Computed values

1. Cu3SbTe4 (space group I-42m), (102) surface: r2SCAN+rVV10 surface energy per unit area 0.4 J/m²